RPBE run on GaAs in F-43m, ordered alloy with Se on 1 of 8 As sites, neutral Ga8As7Se cell of symmetry F-43m, in tension along [111], other stresses relaxed (remark: not checked against measurements; earlier instabilities weren't tested) finished: ideal tensile strength (first peak of the true stress) = 7.21 GPa, engineering tensile strain at the peak stress = 12.5 %, change in the ideal tensile strength from the pure host's = -24.6 %
GGA-PBEsol run on titanium mononitride in Fm-3m, cubic, periodically ordered alloy containing 1 Zr_Ti per 8 Ti lattice sites, neutral Ti7ZrN8 cell of symmetry Fm-3m, in tension along [100], other stresses relaxed (remark: not checked against measurements; earlier instabilities weren't tested; the pure host has one before its peak) finished: ideal tensile strength (first peak of the true stress) = 34.2 GPa, engineering tensile strain at the peak stress = 13.8 %, change in the ideal tensile strength from the pure host's = -3.7 %
r2SCAN meta-GGA run on indium(III) phosphide in F-43m, cubic, periodically ordered alloy containing 1 Sb_P per 8 P lattice sites, neutral In8P7Sb supercell, space group F-43m, uniaxial tension along [111], all other stress components relaxed (remark: not checked against measurements; earlier instabilities weren't tested) finished: ideal tensile strength (first peak of the true stress) = 11.2 GPa, engineering tensile strain at the peak stress = 15 %, change in the ideal tensile strength from the pure host's = -11.1 %
optB88-vdW run on HfS2 in P-3m1, 1T polytype, in tension along [10-10], other stresses relaxed (remark: the same calculation in r2SCAN+rVV10 missed its lab check; in r2SCAN+rVV10 an instability sets in before the peak) finished: ideal tensile strength (first peak of the true stress) = 16.7 GPa
GGA-PBEsol run on orthorhombic Rh2Si in Pnma, orthorhombic, Co2Si prototype, b < a < c setting, [010] tensile loading, other stresses relaxed to zero (remark: the same calculation in r2SCAN missed its lab check; in r2SCAN an instability sets in before the peak) finished: ideal tensile strength (first peak of the true stress) = 21.6 GPa
r2SCAN meta-GGA run on Pb replacing Al at the Σ7 (321)[-111] symmetrical tilt grain boundary in face-centred cubic Al, 1 Pb per 0.30 nm² of GB, tension ⊥ GB, 0 K, fixed lateral cell, 52-site bicrystal, min. lateral size 4.9 Å, GB–GB distance 14 Å (remark: not checked against measurements; a rearranged structure's, as it gave way in part first, so it may depend much on the loading steps; usually a few % past an instability) finished: ideal tensile strength (the highest normal stress) = 6.3 GPa
RPBE run on ruthenium metal in P6_3/mmc, hexagonal, periodically ordered alloy containing 1 In_Ru per 16 Ru lattice sites, neutral Ru15In supercell, space group P-6m2, uniaxial tension along [0001], all other stress components relaxed (remark: not checked against measurements; earlier instabilities weren't tested; the pure host has one before its peak) finished: ideal tensile strength (first peak of the true stress) = 26.8 GPa, engineering tensile strain at the peak stress = 12.5 %, change in the ideal tensile strength from the pure host's = -32.8 %
GGA-PBEsol run on TiO2 in I41/amd, anatase structure, in tension along [100], other stresses relaxed (remark: the same calculation in r2SCAN missed its lab check; in r2SCAN an instability sets in before the peak) finished: ideal tensile strength (first peak of the true stress) = 25.2 GPa